tetragonal TiZr₃N₄H₄ in I4mm, tetragonal
functional: r²SCAN
remark: doubtful: the cell and its end members may not have kept one structure
alloy formation enthalpy from the P4/nmm parent compounds ZrNH and TiNH: 13.08 meV/atom

tetragonal Ti₃ZrN₄H₄ in I4mm, tetragonal
functional: GGA-PBEsol
remark: doubtful: the cell and its end members may not have kept one structure
alloy formation enthalpy from the P4/nmm parent compounds ZrNH and TiNH: 14.24 meV/atom

ZrTiN2H2 in P4mm
functional: LDA
alloy formation enthalpy from the P4/nmm parent compounds ZrNH and TiNH: 24.93 meV/atom